Simulation summary

With r2SCAN meta-GGA, we obtain for V₄O (space group P4/nmm, #129) a shear modulus of 64 GPa and a Young's modulus of 167 GPa.